Task: estimate the transition-state theory on r2SCAN+rVV10 result for the reaction [C6H5O3P]H* + Ru(EtCp)2 → [C6H5O3P]Ru(EtCp)* + EtCpH (Ru(EtCp)2 = bis(ethylcyclopentadienyl)ruthenium) at a full inhibitor layer of phenylphosphonic acid (bound by PhPO3H2 + OH* → PC6H6O3* + H2O; 3.4 per nm²), less one molecule per cell, on amorphous SiO2 with 4.1 OH per nm² (1.45 nm² cell, gas at 10 Pa) (remark: not checked against measurements; an unconfirmed saddle; one patch of a glass that a learned potential made; the slab has a lower form; with estimated vibrations).
Answer: log10 of the prefactor of the reaction from the adsorbed state in s⁻¹ at 250 °C 11.1 and log k (base 10, k in s⁻¹) for the surface reaction from the adsorbed state at 250 °C -12.6

Q: What does transition-state theory on r2SCAN+rVV10 give for the reaction Hf(NMe2)4 → C8H23HfN4* + H* (by C-H scission; Hf(NMe2)4 = tetrakis(dimethylamido)hafnium) at a full inhibitor layer of octylphosphonic acid (bound by OctPO3H2 → PC8H18O3* + ½ H2; 5.7 per nm²), less one molecule per cell, on bare Ru(0001) surface (1.57 nm² cell, gas at 10 Pa) (remark: not checked against measurements; from a constrained structure, not a true saddle; the reference layer relaxed to a lower form; with estimated vibrations)?
A: The log10 of the prefactor of the reaction from the adsorbed state in s⁻¹ at 250 °C is 8.6 and the log k (base 10, k in s⁻¹) for the surface reaction from the adsorbed state at 250 °C is -49.9.

Task: estimate the transition-state theory on r2SCAN+rVV10 result for the reaction HfCpCl3 → C5H4Cl3Hf* + H* (by C-H scission, with the H going to the surface's N; HfCpCl3 = trichloro(cyclopentadienyl)hafnium) on clean c-TaN(100), distorted (1.54 nm² cell, gas at 10 Pa) (remark: this method missed its lab check on sticking probabilities; a structure isn't fully relaxed; its electronic state is in doubt; the ideal slab's distortion is peculiar to this cell; with estimated vibrations).
Answer: log10 of the prefactor of the reaction from the adsorbed state in s⁻¹ at 250 °C 12.3 and log k (base 10, k in s⁻¹) for the surface reaction from the adsorbed state at 250 °C 0.6

Q: What does transition-state theory on r2SCAN+rVV10 give for the reaction HfCp(NMe2)3 → Hf(C5H5)(NMe2)2* + NMe2* (HfCp(NMe2)3 = (cyclopentadienyl)tris(dimethylamido)hafnium) at a full inhibitor layer of butyltrihydroxysilane (bound by Si(nBu)(OH)3 → SiC4H11O3* + ½ H2; 5.4 per nm²), less one molecule per cell, on bare W(110) surface (1.48 nm² cell, gas at 10 Pa) (remark: not checked against measurements; from a constrained structure, not a true saddle; the reference layer relaxed to a lower form; with estimated vibrations)?
A: The log10 of the prefactor of the reaction from the adsorbed state in s⁻¹ at 250 °C is 8.2 and the log k (base 10, k in s⁻¹) for the surface reaction from the adsorbed state at 250 °C is -74.1.

Task: estimate the transition-state theory on r2SCAN+rVV10 result for the reaction Si2H6 → SiH2(SiH3)* + H* on Ge(100)-(2×1) with H-Ge-Ge-H surface dimers (one H per dimer atom) (1.28 nm² cell, gas at 10 Pa) (remark: this method missed its lab check on sticking probabilities; with estimated vibrations).
Answer: log10 of the prefactor of the reaction from the adsorbed state in s⁻¹ at 250 °C 13.1 and log k (base 10, k in s⁻¹) for the surface reaction from the adsorbed state at 250 °C -5.4

Task: estimate the transition-state theory on r2SCAN+rVV10 result for the reaction Mo(cht)(CO)3 → Mo(cht)(CO)2* + CO* (Mo(cht)(CO)3 = tricarbonyl(cycloheptatriene)molybdenum) at a full inhibitor layer of pyridine (bound by pyridine → C5H4N* + ½ H2; 4.6 per nm²), less one molecule per cell, on bare Mo(110) (1.54 nm² cell, gas at 10 Pa) (remark: not checked against measurements; from a constrained structure, not a true saddle; the inhibitors move aside, over an unknown barrier; the top may be a constrained point on the way into the layer; with estimated vibrations).
Answer: log10 of the prefactor of the reaction from the adsorbed state in s⁻¹ at 250 °C 10.1

Task: estimate the transition-state theory on r2SCAN+rVV10 result for the reaction GeCl4 → GeCl3* + Cl* (opening one of the surface's Si-Ge bonds) on H/Si0.5Ge0.5(100)-(2×1) (two H per dimer, one on each atom) (1.22 nm² cell, gas at 10 Pa) (remark: this method missed its lab check on sticking probabilities; a lower path may exist; an upper limit; one random arrangement of the alloy; other bonds change too; with estimated vibrations).
Answer: log10 of the prefactor of the reaction from the adsorbed state in s⁻¹ at 250 °C 12.4 and log k (base 10, k in s⁻¹) for the surface reaction from the adsorbed state at 250 °C -2.7

Task: estimate the transition-state theory on r2SCAN+rVV10 result for the reaction [C6H5N]H* + Y(MeCp)3 → [C6H5N]Y(MeCp)2* + MeCpH (Y(MeCp)3 = tris(methylcyclopentadienyl)yttrium) at a full inhibitor layer of aniline (bound by aniline → C6H6N* + ½ H2; 4.5 per nm²), less one molecule per cell, on pristine (100) surface of TiN (1.78 nm² cell, gas at 10 Pa) (remark: not checked against measurements; from a constrained structure, not a true saddle; with estimated vibrations).
Answer: log10 of the prefactor of the reaction from the adsorbed state in s⁻¹ at 250 °C 12.0 and log k (base 10, k in s⁻¹) for the surface reaction from the adsorbed state at 250 °C -23.6

Q: What does transition-state theory on r2SCAN+rVV10 give for the reaction [C3H3N2]H* + Hf(NMe2)4 → [C3H3N2]Hf(NMe2)3* + HNMe2 (Hf(NMe2)4 = tetrakis(dimethylamido)hafnium) at a full inhibitor layer of imidazole (bound by imidazole + OH* → C3H3N2* + H2O; 3.3 per nm²), less one molecule per cell, on amorphous HfO2 with 6.7 OH/nm² (1.19 nm² cell, gas at 10 Pa) (remark: not checked against measurements; an unconfirmed saddle; one patch of a glass that a learned potential made; other bonds change too; with estimated vibrations)?
A: The log10 of the prefactor of the reaction from the adsorbed state in s⁻¹ at 250 °C is 10.7, the log k (base 10, k in s⁻¹) for the surface reaction from the adsorbed state at 250 °C is 11.0, the log10(k_rev/s⁻¹) at 250 °C is 8.1 and the decadic logarithm of the reaction probability per incident molecule at 250 °C is 0.0.

Task: estimate the transition-state theory on r2SCAN+rVV10 result for the reaction MoCp2H2 → MoH(C5H5)2* + H* (MoCp2H2 = bis(cyclopentadienyl)dihydridomolybdenum) on native oxide of molybdenum, modeled as amorphous MoO3 with 4.1 OH per nm² (1.46 nm² cell, gas at 10 Pa) (remark: this method missed its lab check on sticking probabilities; one patch of a glass that a learned potential made; the path was followed in a higher electronic state).
Answer: log10 of the prefactor of the reaction from the adsorbed state in s⁻¹ at 250 °C 13.0, log k (base 10, k in s⁻¹) for the surface reaction from the adsorbed state at 250 °C 0.7, log10(k_rev/s⁻¹) at 250 °C 12.2 and log10(r_fwd / s⁻¹) per site at 250 °C, reverse reaction neglected 0.7

Q: What does transition-state theory on r2SCAN+rVV10 give for the reaction [C5H7O2]* + CoCp(CO)2 → [C5H7O2]Co(C5H5)(CO)* + CO (CoCp(CO)2 = dicarbonyl(cyclopentadienyl)cobalt) at a full inhibitor layer of acetylacetone (enol) (bound by Hacac → C5H7O2* + ½ H2; 2.7 per nm²), less one molecule per cell, on bare Co(0001) surface (1.47 nm² cell, gas at 10 Pa) (remark: not checked against measurements; from a constrained structure, not a true saddle; with estimated vibrations)?
A: The log10 of the prefactor of the reaction from the adsorbed state in s⁻¹ at 250 °C is 13.1 and the log k (base 10, k in s⁻¹) for the surface reaction from the adsorbed state at 250 °C is 3.7.

Q: What does transition-state theory on r2SCAN+rVV10 give for the reaction O-[C4H11Si]* + MoO2Cl2 → O-MoOCl2(O[C4H11Si])* at a full inhibitor layer of butylsilane (bound by SiH3(nBu) + H* → SiC4H11* + H2; 2.7 per nm²), less one molecule per cell, on amorphous Al2O3 with 7.2 OH/nm² (1.11 nm² cell, gas at 10 Pa) (remark: not checked against measurements; an unconfirmed saddle; one patch of a glass that a learned potential made; the slab has a lower form; the top may be a constrained point on the way into the layer; with estimated vibrations)?
A: The log10 of the prefactor of the reaction from the adsorbed state in s⁻¹ at 400 °C is 13.1 and the log k (base 10, k in s⁻¹) for the surface reaction from the adsorbed state at 400 °C is 7.4.

Task: estimate the transition-state theory on r2SCAN+rVV10 result for the reaction O-[C3H9Si]* + MoO2Cl2 → O-MoOCl2(O[C3H9Si])* at a full inhibitor layer of (dimethylamino)trimethylsilane (bound by SiMe3(NMe2) + H* → SiC3H9* + C2H7N; 2.3 per nm²), less one molecule per cell, on hydroxylated rutile SnO2(110) surface, terminal OH density 4.7 nm⁻² and bridging OH density 4.7 nm⁻² (1.29 nm² cell, gas at 10 Pa) (remark: not checked against measurements; a structure isn't fully relaxed; from a constrained structure, not a true saddle; sensitive to the slab's thickness; with estimated vibrations).
Answer: log10 of the prefactor of the reaction from the adsorbed state in s⁻¹ at 400 °C 13.2 and log k (base 10, k in s⁻¹) for the surface reaction from the adsorbed state at 400 °C -1.0

Q: What does transition-state theory on r2SCAN+rVV10 give for the reaction O-H* + HfCp(NMe2)3 → O-Hf(NMe2)3* + CpH (HfCp(NMe2)3 = (cyclopentadienyl)tris(dimethylamido)hafnium) on wurtzite-type CoO(0001) surface with a bridging OH coverage of 5.7 nm⁻² (model of the native oxide of Co) (1.40 nm² cell, gas at 10 Pa) (remark: this method missed its lab check on sticking probabilities; a higher saddle may lie on the way; a lower path may exist; includes a rearrangement of the surface; with estimated vibrations)?
A: The log10 of the prefactor of the reaction from the adsorbed state in s⁻¹ at 250 °C is 13.1 and the log k (base 10, k in s⁻¹) for the surface reaction from the adsorbed state at 250 °C is 3.1.

Task: estimate the transition-state theory on r2SCAN+rVV10 result for the reaction Si-H* + MoCl5 → Si-Cl* + MoHCl4 on Si(100)-(2×1) with one Si–NH2 and one Si–H per dimer and all Si–NH2 sites along the same edge of the row (1.18 nm² cell, gas at 10 Pa) (remark: this method missed its lab check on sticking probabilities; includes a rearrangement of the surface; the adsorbed molecule has a nearly broken bond; with estimated vibrations).
Answer: log10 of the prefactor of the reaction from the adsorbed state in s⁻¹ at 250 °C 11.6 and log k (base 10, k in s⁻¹) for the surface reaction from the adsorbed state at 250 °C -3.0

Task: estimate the transition-state theory on r2SCAN+rVV10 result for the reaction [C4H9S]* + Hf(MeCp)2Me2 → Me* + [C4H9S]Hf(MeCp)2Me (Hf(MeCp)2Me2 = dimethylbis(methylcyclopentadienyl)hafnium) at a full inhibitor layer of butanethiol (bound by BuSH → C4H9S* + ½ H2; 6.1 per nm²), less one molecule per cell, on bare Cu(111) (1.48 nm² cell, gas at 10 Pa) (remark: not checked against measurements; an inhibitor lifts off the surface, over an unknown barrier; from a constrained structure, not a true saddle; with estimated vibrations).
Answer: log10 of the prefactor of the reaction from the adsorbed state in s⁻¹ at 250 °C 12.2 and log k (base 10, k in s⁻¹) for the surface reaction from the adsorbed state at 250 °C -27.3